Calculated properties

amorphous-phase Ga2O3, O atom (bonded to 3 Ga at 1.84 to 1.94 Å) (the 2nd highest in coupling of 3 such), defect-free, quenched sample 5
functional: HSE06 on r2SCAN geometries
remark: such values missed their lab check; a learned potential made the glass
¹⁷O quadrupole coupling constant (C_Q): 4.34 MHz

a free-standing (001) film of 6 cation layers cut from monoclinic (P21/c) HfO2, 2×1 cell, bare, doped with 1 Be for Hf and 1 O vacancy per 53 Å² cell, dopants in the second cation layer
functional: r2SCAN+rVV10
remark: this method missed its lab check; the doped film is only metastable with the dopants in the middle
segregation energy per Be atom from the film center, negative if favored: -1.140 eV per Be

CuAl2 in I4/mcm, dissolved Os, rich limits set by the pure elements or spontaneous vacancies, ignoring other compounds
functional: RPBE on r2SCAN geometries
remark: the same calculation in r2SCAN missed its lab check
Q (V_Al mechanism, equilibrium, Cu-rich, from the most stable site): 2.83 eV
activation energy for Al-vacancy-mediated diffusion at equilibrium under Al-rich conditions, referenced to the most stable site: 3.74 eV

triclinic ordered GeSe0.25S0.75 in #2, point defect Si_Ge, an ordered alloy, on the 2i site with 3 S neighbours at a mean 2.44 Å
functional: r2SCAN+rVV10
Q_Bader(Si), q = +2: 2.53 e
Q_Bader(Si), q = 0: 1.33 e

surface reaction CH2CHCH(CH2)O* + O* ⟶ CH2CCH(CH2)O* + OH* on the Rh(100) slab
functional: rev-vdW-DF2
r(C···H) of the scissile bond in the transition structure: 1.52 Å
transition-state H–O distance for the bond being formed: 1.15 Å
absolute value of the transition-state imaginary frequency, frozen slab: 1134 1/cm
net atomic Bader charges summed over the adsorbate in the transition state: -1.22 e
ΔE_ZPE‡ for the forward reaction: -0.16 eV

sapphire (aluminum oxide), C_Al–Zn_Al, charge -1, spin 1/2, about C1 symmetry, nucleus: Al with 6 O at 1.75 to 2.12 Å, 3.09 Å from the atom with the most spin
functional: r2SCAN on HSE06 geometries
remark: the isotropic part lacks core polarization
²⁷Al Fermi contact coupling A_iso: 17.8 MHz
²⁷Al anisotropic hyperfine constant b (A∥ = a + 2b): 1.54 MHz

interfacial Ag in the Ir(111)/Ti-TiN(111) coincidence interface (Ti-terminated TiN), one solute atom per 1.02 nm², matched at 16:13 surface cells, rotated by 13.9°, TiN strained by 0.8% and 0.8%
functional: DFT-r2SCAN
remark: not checked against measurements; an idealized interface, with no sites tried inside the TiN; the conductor would break within itself first
free-surface segregation energy of a substitutional solute in iridium, segregated to the Ir fracture surface (negative if bound): -1.45 eV

cubic ruthenium monosilicide in #221, platinum diffusing by the vacancy mechanism, on Ru's site, paired with a vacancy of Ru
functional: DFT-r2SCAN
remark: this method missed its lab check; may not be converged with the cell's size; an upper bound
Q at fixed vacancy concentration: 3.64 eV

slab of GaN with SiO2-covered polar faces, O atom (bonded to 4 Ga at 1.91 to 2.08 Å; 0.2 Å from the defect's centre; 1.4 Å into the GaN from the interface at the Ga face (0001) of GaN) at an N vacancy (charge +3; 1.3 Å into the GaN from the interface at the Ga face (0001) of GaN) in a stack
functional: PBEsol ΔSCF on HSE06 geometries
remark: atoms' shifts narrowly missed their lab check; one small model of the interface; includes a wider rearrangement of the stack; atoms move off their sites
core-hole screening contribution to the O 1s shift with respect to the same atom in the absence of the defect: -1.15 eV

ordered Hf0.5Zr0.5O2 in #7, La_Hf–V_O, polar orthorhombic phase, Hf and Zr in alternate (001) planes, charge -2, spin 1/2, on the O site with 2 Hf and 1 Zr at a mean 2.11 Å, about C1 symmetry, nucleus: O with 2 Zr at 2.04 to 2.12 Å and 1 Hf at 2.07 Å, 6.22 Å from the atom with the most spin
functional: DFT-HSE06
smallest-magnitude principal value of the ¹⁷O hyperfine tensor: -3.70 MHz
oxygen-17 hyperfine interaction tensor eigenvalue with the middle absolute value: -4.21 MHz
¹⁷O principal hyperfine coupling constant (largest in magnitude): -12.5 MHz
core spin-polarisation contribution to A_iso(¹⁷O): 1.63 MHz

Si substituting for Cu at the coincidence interface of Al-terminated θ-CuAl2(001) with Ti(0001), one solute atom per 1.08 nm², matched at 3:15 surface cells, rotated by 15°, Ti strained by 0.1% and -3.6%
functional: DFT-r2SCAN
remark: not checked against measurements; an idealized interface, with no sites tried inside the Ti; the partner has distorted; the host has moments that may be an artifact; the interface was relaxed in a higher electronic state; the conductor would break within itself first; the fracture surfaces are metastable
free-surface segregation energy from a substitutional site in bulk CuAl2, solute on the Ti fracture surface (negative if bound): -0.80 eV

cubic silicon in #227, Cd on Si's site at the Lomer edge dislocation, Burgers vector 1/2⟨110⟩, line along ⟨110⟩, glide plane (001), core structure: 5/7 ring, one defect per 15.4 Å of line
functional: HSE06 on r2SCAN geometries
remark: not checked against measurements; the crystal between the cell's cores is strongly sheared
ground-state charge of the core-segregated defect with E_F at the middle of the band gap: -1 e
lowest-formation-energy charge state in the bulk crystal, E_F at midgap: -1 e
Fermi level above the bulk VBM at which the defect at the core changes between charge states -1 and -2: 0.70 eV
Fermi level above the bulk VBM at which the defect in the bulk changes between charge states +1 and 0: 0.20 eV
Fermi level above the bulk VBM at which the defect in the bulk changes between charge states 0 and -1: 0.47 eV
Fermi level above the bulk VBM at which the defect in the bulk changes between charge states -1 and -2: 0.83 eV

W(110) with half a monolayer of O adsorbed at three-fold hollows in a (2×1) pattern, surface W atom (bonded to 2 O and 10 W, and to S of the adsorbate; 1.2 Å below the adsorbate-free surface's top heavy atom) beside the adsorbed product of the step H2S → SH* + H* (H2S dissociates at a bond to H), coverage 0.88 per nm²
functional: r2SCAN on r2SCAN+rVV10 geometries
remark: the product may have lower forms
W Bader charge (ground state): 0.69 e
W Bader charge (core-hole state, incl. hole charge): 0.15 e

monoclinic hafnia in #14, Lu_Hf–Sn_Hf, charge +1, spin 1, about C1 symmetry, nucleus: Lu with 7 O at 2.19 to 2.38 Å, part of the defect, 2.23 Å from the atom with the most spin
functional: DFT-HSE06
remark: the isotropic part lacks core polarization
principal hyperfine value of Lu-175, smallest in magnitude: -0.57 MHz
principal ¹⁷⁵Lu hyperfine value (middle in size): -2.92 MHz
principal ¹⁷⁵Lu hyperfine value (largest in size): 19.1 MHz

V_Si near the SiO2/Si0.75Ge0.25(110) interface (Si0.75Ge0.25 pseudomorphic to Si), 0.8 Å into the Si0.75Ge0.25 from interface 2, at a site bonded to 1 O + 3 Si
functional: DFT-HSE06
remark: one site in one model; includes a wider rearrangement of the stack; not converged with the cell's size; this method missed its lab check
effective Hubbard correlation energy U of the defect at charge -1: 0.59 eV

the reaction Hf(NH3)I4* → Hf(NH3)I3* + I* on Hf/N-terminated HfN(100)
functional: RPBE//rev-vdW-DF2
E_a from the adsorbed reactant: 0.47 eV

cubic ruthenium aluminide in #221, indium diffusing by the vacancy mechanism, on Ru's site, paired with a vacancy of Ru, rich limits set by the pure elements or spontaneous vacancies, ignoring other compounds
functional: DFT-r2SCAN
remark: this method missed its lab check; an upper bound; diffusion in real samples may be far faster
diffusion activation energy at the equilibrium vacancy concentration under Ru-rich conditions: 3.92 eV
diffusion activation energy at the equilibrium vacancy concentration under Al-rich conditions: 2.50 eV

rearranged amorphous InGaZnO4 with OH, then modified by adding 6.9 HCl per nm², recoil ejection of ZnCl2 from the surface, kick along the outward normal to the group ZnCl2 as a whole, which has 2 Zn-Cl bonds to the surface and whose Zn lies 2.13 Å below the highest atom, 1.16 nm² cell at 0 K, one trajectory after a recoil of 2.843 eV
functional: r2SCAN molecular dynamics
remark: may be off, as the trajectory didn't conserve energy well; a learned potential made the glass
ΔPE at 343.3 fs: 1.78 eV

gas-phase dissociative electron attachment e⁻ + CoCp(NMe3) → Co(NMe3) + Cp⁻
functional: r2SCAN-D4//ωB97X-D3(BJ)
remark: not checked against measurements
0 K thermochemical threshold energy: 1.85 eV

MoO2(acac)2 adsorbed on Mo(110) precovered with 9.1 CO per nm², 1.75 nm² cell, acac: acetylacetonate
functional: r2SCAN+rVV10//rev-vdW-DF2
remark: the same calculation in rev-vdW-DF2 missed its lab check on clean surfaces; an adsorbed state may be short-lived
change in adsorbate binding energy from the clean surface (positive = weakened, negative = strengthened): 2.28 eV

wurtzite gallium(III) nitride, Mn_Ga–N_i, charge -1, Cs symmetry, local vibrational mode: the 2nd highest of 3
functional: DFT-r2SCAN
remark: may lie within the host's longitudinal optical band
harmonic vibrational frequency: 786 1/cm
localised-mode wavenumber in the harmonic approximation for ¹⁵N rather than ¹⁴N on the defect's N site: 776 1/cm
harmonic LVM frequency (¹⁵N instead of ¹⁴N on one atom 1.43 Å away from the defect nitrogen): 776 1/cm

all-amorphous Al2O3-on-InGaZn4O7 stack, O atom (bonded to 2 Al at 1.77 to 1.79 Å and 1 In at 2.09 Å; bonded to the added In; 0.1 Å into the amorphous Al2O3 from the interface) at In on Al's site (charge 0; 0.9 Å into the amorphous Al2O3 from the interface) in a stack
functional: PBEsol ΔSCF on HSE06 geometries
remark: atoms' shifts narrowly missed their lab check; one small model of the interface
oxygen 1s binding energy minus its average over the interior of the amorphous Al2O3 lacking the defect: 0.57 eV
initial-state contribution to the O 1s core-level shift relative to the mean line position inside defect-free amorphous Al2O3: 0.95 eV
final-state shift ΔE_FS(O 1s) vs. the mean line inside a-Al2O3 without the defect: -0.38 eV

amorphous oxide with a metal composition of In:Ga:Zn = 3:2:1, O atom (bonded to 3 In and 1 Zn; 2.98 Å from the defect) at an O vacancy (charge +2; the missing O was bonded to 2 In, 1 Ga and 1 Zn; nearest metals In at 2.4 Å, In at 2.5 Å, Ga at 2.6 Å, Zn at 2.9 Å and Zn at 3.0 Å)
functional: LAK on r2SCAN geometries
remark: such values missed their lab check; a learned potential made the glass
¹⁷O quadrupole coupling constant (C_Q): -3.28 MHz

molybdenite (molybdenum disulphide) in #194, V_S–H_i, 2H polytype, at the measured lattice, charge +1, C3v symmetry, atom: the defect's H, with 3 Mo as neighbours
functional: DFT-r2SCAN
highest local vibrational mode (LVM) frequency with only this atom allowed to move: 1053 1/cm
second-highest vibrational wavenumber from the single-atom partial Hessian (all other atoms frozen): 779 1/cm
Einstein wavenumber along the softest principal axis (all other atoms fixed): 771 1/cm